First-principles data

monoclinic Zr4MgN6 in C2/m, temperature: 300; DFT (r2SCAN); LTC in the direction of easiest heat flow at 300 K from the phonon Boltzmann equation at the r2SCAN level: 5.84 W/(m·K); Tr(κ_L)/3 of the isotopically pure material at 300 K (BTE, r2SCAN functional): 5.05 W/(m·K); 4ph scattering rate Γ_4ph normalised by the total rate for heat-carrying modes at 300 K (BTE with r2SCAN force constants): 18.4 %; Λ_50 at 300 K (phonon BTE, r2SCAN): 50.0 nm; lattice thermal conductivity along the a axis at 300 K from the Boltzmann transport equation with r2SCAN: 4.38 W/(m·K); phonon thermal conductivity along b at 300 K from r²SCAN Boltzmann transport calculations: 5.13 W/(m·K)
monoclinic ZrHfO4 in P2_1; DFT (r2SCAN); LTC in the direction of easiest heat flow at 300 K from the phonon Boltzmann equation at the r2SCAN level: 10.10 W/(m·K)
CuMgVO4(OH) in P212121, temperature: 300; DFT (r2SCAN) (remark: without scattering by spins); LTC in the direction of easiest heat flow at 300 K from the phonon Boltzmann equation at the r2SCAN level: 2.00 W/(m·K); Tr(κ_L)/3 of the isotopically pure material at 300 K (BTE, r2SCAN functional): 1.68 W/(m·K); lattice thermal conductivity along the a axis at 300 K from the Boltzmann transport equation with r2SCAN: 1.57 W/(m·K); phonon thermal conductivity along b at 300 K from r²SCAN Boltzmann transport calculations: 2.00 W/(m·K); lattice thermal conductivity κ_L in the c direction at 300 K from the phonon BTE with the r2SCAN functional: 1.43 W/(m·K)
2H-CuScO2 in P63/mmc, temperature: 300; DFT (r2SCAN); LTC in the direction of easiest heat flow at 300 K from the phonon Boltzmann equation at the r2SCAN level: 33.24 W/(m·K); Tr(κ_L)/3 of the isotopically pure material at 300 K (BTE, r2SCAN functional): 25.49 W/(m·K); 4ph scattering rate Γ_4ph normalised by the total rate for heat-carrying modes at 300 K (BTE with r2SCAN force constants): 12.1 %; Λ_50 at 300 K (phonon BTE, r2SCAN): 109.7 nm; lattice thermal conductivity κ_L in the c direction at 300 K from the phonon BTE with the r2SCAN functional: 33.24 W/(m·K)